Q: What does HSE06 hybrid DFT give for scheelite-type LuVO4 (I41/a)?
A: The formation energy per atom is -3.05 eV per atom.

Q: What does r2SCAN+rVV10 give for KBeAs (P63/mmc)?
A: The formation energy per atom is -0.54 eV per atom.

Q: What does r2SCAN+rVV10 give for Ca2HgPb2SnAs2Se2 (R-3m)?
A: The formation energy per atom is -0.84 eV per atom.

Q: What does r2SCAN meta-GGA give for Zr2Sc2GeS8 (P21/c, no. 14)?
A: The formation energy per atom is -1.66 eV per atom.